tetragonal potassium sodium vanadium oxide (KNa2VO4) (I-42m) was studied in GGA-PBEsol, where its compression modulus equals 44 GPa.
tetragonal lead germanide (PbGe3) (I-42d) was studied in GGA-PBEsol, where its compression modulus equals 52 GPa.
Within EAM (force field), orthorhombic intermetallic Ti3Ta6Mo2W (Immm) is found to have a compression modulus of 181 GPa.
orthorhombic intermetallic Y2Ni2Cu (Immm) was studied in PET-OMat-S (machine-learned potential), where its compression modulus equals 91 GPa.
Within GGA-PBEsol, CaCdSe2 (P4/mmm) is found to have a compression modulus of 60 GPa.
Within HSE, cubic cesium vanadium phosphide (CsVP2) (Fd-3m) is found to have a compression modulus of 50 GPa.
Within PET-OMAD-S (machine-learned potential), monoclinic Ag3In3TeSe5 (Cm) is found to have a compression modulus of 62 GPa.
Within vdW-DF2, GaAl3N3P (Amm2) is found to have a compression modulus of 128 GPa.
Within N12, HfZrSi (P4/nmm) is found to have a compression modulus of 144 GPa.
monoclinic ordered GeS0.5Se0.25Te0.25 (Cm) was studied in GGA-PBEsol, where its compression modulus equals 47 GPa.
Within SevenNet-0 (machine-learned potential), trigonal zirconium niobium gallium nitride (Zr3NbGa2N2) (P3m1) is found to have a compression modulus of 149 GPa.
Within GGA-PBEsol, monoclinic LiC2N2Br (C2/m) is found to have a compression modulus of 21 GPa.
tetragonal barium zirconium nitride (BaZrN2) (I-42d) was studied in GGA-PBEsol, where its compression modulus equals 85 GPa.
trigonal francium lithium sulfide (FrLi3S2) (P-3m1) was studied in GGA-PBEsol, where its compression modulus equals 8 GPa.
AlGa3TiO8 (Cm) was studied in GGA-PBEsol, where its compression modulus equals 164 GPa.
monoclinic MgRuSi2O6 (C2/m) was studied in GGA-PBEsol, where its compression modulus equals 122 GPa.